V₂HfN (Cmmm) by PBEsol+SOC → electronic density of states near the Fermi level (within about 0.2 eV) 1.042 states/eV per atom
Pt₂FeTi (I4/mmm) by DFT-PBEsol → single-crystal elastic constant C12 200.2 GPa, single-crystal elastic constant C13 163.1 GPa, single-crystal elastic constant C33 373.1 GPa, single-crystal elastic constant C44 141.6 GPa, maximum site-projected spin moment 2.584 μB, Hill-averaged Poisson ratio 0.277
PtSi₂O₄ (P2₁/c), [100] axis strained uniaxially by -2% by r2SCAN+rVV10 (remark: doubtful) → reciprocal of the direction-averaged inverse hole effective mass 0.702 m₀
HfTiO4 (P-421m), +1% biaxial strain in the (001) plane by PET-OMat-S (machine-learned potential) → strain energy Es 2.391 meV/atom, average in-plane stress (tensile positive) 3.231 GPa